Calculated properties

compound; system; functional; remark; core-level W 4f7/2 binding energy (from the Fermi level, calibrated to one measured line) [eV]; core-level W 4f7/2 binding-energy shift (relative to the substrate's own line) [eV]; initial-state part of the W 4f7/2 shift (relative to the substrate's own line) [eV]; final-state (screening) part of the W 4f7/2 shift (relative to the substrate's own line) [eV]
adsorbate-free W(110); "surface W atom (bonded to 10 W, and to W of the adsorbate; level with the adsorbate-free surface's top heavy atom; one of 2 alike) beside the adsorbed product of the step WF4* → WF3* + F* (earlier: WF6 dissociates at its bond to F, then the fragment gives F to the face), coverage 0.88 per nm²"; r²SCAN ΔSCF on r²SCAN+rVV10 geometries; "its lab check passed, but had no case like this; the product may have lower forms"; 30.98; -0.41; -0.39; -0.02